DFT results

HSE06 hybrid DFT predicts that Y incorporated on the Zn sublattice (Y$_{\mathrm{Zn}}$) in ZnInGaO$_4$ in R3m, #160 (ordered model, charge +1) (remark: its small supercell probably lowers the symmetry) has a minimum yttrium–oxygen separation r$_{min}$ of 2.12 Å, a radial force constant of the shortest Y–O pair of 10.2 eV/Å², an interatomic distance r between Y and its 2nd–4th closest O atoms of 2.13 Å, a radial force constant k$_r$ between Y and each of the 2nd to 4th closest neighbouring O atoms of 9.7 eV/Å², a d(Y–O) for the 5th nearest O atom of 2.40 Å and an Y–O stretching force constant for the 5th nearest O atom of 1.5 eV/Å².